| compound | symmetry | system | theory | remark | result |
|---|---|---|---|---|---|
| CoNi2RhRu2 | Cm | - | HSEsol | - | density of states within about 0.4 eV of the Fermi energy 0.540 states/eV per atom; DOS spin polarization near EF 2.29 %; largest atomic spin magnetic moment 2.261 Bohr magnetons |
| Ta3W5 | P4/mmm | - | DFT (PBEsol) | - | E_f -0.11 eV atom⁻¹ |
| BiSc6Se3 (100) | P21/m | 10.0 Å thick film | optB88-vdW | - | density of states within about 0.2 eV of the Fermi energy 0.820 states/eV per atom |
| In3Mg4 (0001) | P63/m | 13.2 Å thick film | DFT (PBEsol) | doubtful | density of states within about 0.2 eV of the Fermi energy 0.343 states/eV per atom |
| VRh2Ga | P4/mmm | (110) surface, 3.9 Å film | DFT (PBEsol) | - | work function φ 4.67 eV |
| As2Se3 | C2/m | iridium-on-arsenic substitution (3-fold site), 1/12 substitution | r2SCAN+rVV10 | - | ΔE_sub 0.50 eV |
| Cs2O4U (100) | I4/mmm | 6.6 Å thick film | PBEsol+U | - | surface energy σ 0.49 J m-2 |
| Hf3ZrN2 | C2/m | neutral H interstitial, 36-atom cell, from the pure elements | DFT (PBEsol) | - | formation enthalpy -1.19 eV |